DFT results

non-crystalline In–Ga–Zn oxide with [In]:[Ga]:[Zn] = 1:4:1, O atom (bonded to 1 In, 1 Ga and 1 Zn; 3.40 Å from the defect) at an O vacancy (charge 0; the missing O was bonded to 1 In and 2 Ga; nearest metals Ga at 1.3 Å, In at 1.9 Å, Ga at 2.0 Å, Zn at 3.3 Å and Ga at 3.4 Å)
functional: LAK on r²SCAN geometries
remark: such values missed their lab check; a learned potential made the glass
¹⁷O NMR quadrupolar coupling parameter C_Q: 4.86 MHz

amorphous Ga2O3, O atom (bonded to 3 Ga; 2.86 Å from the defect) (the higher in coupling of 2 such) at interstitial H (charge +1; as a hydroxyl; nearest metals Ga at 2.3 Å, Ga at 2.4 Å, Ga at 2.4 Å, Ga at 2.5 Å and Ga at 2.9 Å)
functional: LAK on r²SCAN geometries
remark: such values missed their lab check; a learned potential made the glass
¹⁷O NMR quadrupolar coupling parameter C_Q: 4.89 MHz

a-InZnO (In:Zn = 5:1), O atom (bonded to 3 In and 1 Zn at 1.99 to 2.37 Å) (the lower in coupling of 2 such), defect-free, melt-quenched sample 6
functional: LAK on r²SCAN geometries
remark: such values missed their lab check; a learned potential made the glass
¹⁷O NMR quadrupolar coupling parameter C_Q: -2.44 MHz

a-InGaO (In:Ga = 1:2), O atom (bonded to 1 In and 2 Ga; 2.67 Å from the defect) at an O vacancy holding one H (charge -1; as H on metal; the missing O was bonded to 3 Ga; nearest metals Ga at 1.6 Å, Ga at 2.1 Å, Ga at 2.9 Å, In at 3.1 Å and In at 3.4 Å)
functional: LAK on r²SCAN geometries
remark: such values missed their lab check; a learned potential made the glass; metals trap two of the electrons, and in HSE06 such forms are almost never as stable as charge +1; includes a lasting rearrangement of the glass
¹⁷O NMR quadrupolar coupling parameter C_Q: 4.67 MHz

a-GaZnO (Ga:Zn = 2:1), O atom (bonded to 3 Ga at 1.87 to 1.95 Å), defect-free, melt-quenched sample 4
functional: r²SCAN with semicore states
remark: such values missed their lab check; a learned potential made the glass
¹⁷O NMR quadrupolar coupling parameter C_Q: 6.38 MHz

non-crystalline In–Ga–Zn oxide with [In]:[Ga]:[Zn] = 10:1:1, O atom (bonded to 4 In; 2.82 Å from the defect) at an O vacancy holding one H (charge -1; as H on metal; the missing O was bonded to 4 In; nearest metals In at 2.0 Å, In at 2.5 Å, In at 2.5 Å, Ga at 2.7 Å and In at 3.2 Å)
functional: LAK on r²SCAN geometries
remark: such values missed their lab check; a learned potential made the glass; it may ionize in a larger cell; metals trap two of the electrons, and in HSE06 such forms are almost never as stable as charge +1; includes a lasting rearrangement of the glass; the sign means little, as η is near 1
¹⁷O NMR quadrupolar coupling parameter C_Q: 2.67 MHz

amorphous In-Ga oxide (In:Ga = 1:5), O atom (bonded to 3 Ga; 3.31 Å from the defect) at an O vacancy with one H 3.0 Å away (charge -1; as H on metal; the missing O was bonded to 3 Ga; the metals nearest to the vacant site are Ga at 1.4 Å, Ga at 1.7 Å, Ga at 2.2 Å, Ga at 3.5 Å and Ga at 3.5 Å)
functional: LAK on r²SCAN geometries
remark: such values missed their lab check; a learned potential made the glass; metals trap two of the electrons, and in HSE06 such forms are almost never as stable as charge +1; includes a lasting rearrangement of the glass
¹⁷O NMR quadrupolar coupling parameter C_Q: 5.73 MHz

amorphous In-Ga-Zn oxide (In:Ga:Zn = 1:1:2), O atom (bonded to 1 Ga and 2 Zn; to 2 Ga and 1 Zn without the defect; 3.38 Å from the defect) at interstitial H (charge -1; as H on metal; nearest metals Ga at 1.6 Å, In at 2.2 Å, Zn at 2.6 Å, Zn at 2.7 Å and Ga at 3.6 Å)
functional: r²SCAN
remark: such values missed their lab check; a learned potential made the glass; usually not the lowest form at this charge; includes a lasting rearrangement of the glass
¹⁷O NMR quadrupolar coupling parameter C_Q: 4.98 MHz
electric field gradient asymmetry parameter: 0.39

amorphous In-Ga-Zn oxide (In:Ga:Zn = 3:1:2), O atom (bonded to 1 In, 1 Ga and 2 Zn; 3.44 Å from the defect) at an O vacancy (charge 0; the missing O was bonded to 3 In and 1 Ga; nearest metals In at 1.9 Å, In at 2.1 Å, In at 2.3 Å, Ga at 2.9 Å and Zn at 3.3 Å)
functional: r²SCAN
remark: such values missed their lab check; a learned potential made the glass
¹⁷O NMR quadrupolar coupling parameter C_Q: -3.44 MHz
electric field gradient asymmetry parameter: 0.81

non-crystalline In–Ga–Zn oxide with [In]:[Ga]:[Zn] = 3:2:1, O atom (bonded to 3 Ga; 2.68 Å from the defect) at an O vacancy with one H 6.8 Å away (charge +1; as H on metal; the missing O was bonded to 2 In, 1 Ga and 1 Zn; the metals nearest to the vacant site are Zn at 1.9 Å, In at 1.9 Å, Ga at 2.3 Å, In at 2.5 Å and In at 3.4 Å)
functional: LAK on r²SCAN geometries
remark: such values missed their lab check; a learned potential made the glass; includes a lasting rearrangement of the glass
¹⁷O NMR quadrupolar coupling parameter C_Q: 5.26 MHz

non-crystalline In–Ga–Zn oxide with [In]:[Ga]:[Zn] = 2:1:3, O atom (bonded to 2 In and 1 Zn at 1.96 to 2.14 Å), defect-free, melt-quenched sample 3
functional: r²SCAN with semicore states
remark: such values missed their lab check; a learned potential made the glass
¹⁷O NMR quadrupolar coupling parameter C_Q: -3.59 MHz

a-InGaO (In:Ga = 2:1), O atom (bonded to 4 In at 2.10 to 2.31 Å), defect-free, melt-quenched sample 5
functional: r²SCAN with semicore states
remark: such values missed their lab check; a learned potential made the glass; the sign means little, as η is near 1
¹⁷O NMR quadrupolar coupling parameter C_Q: -2.32 MHz